Simulation summary

According to GGA-PBEsol, LaLuAl2O6 in P4/mmm (remark: doubtful) has an orientationally averaged effective hole mass (harmonic average) of 0.856 m0.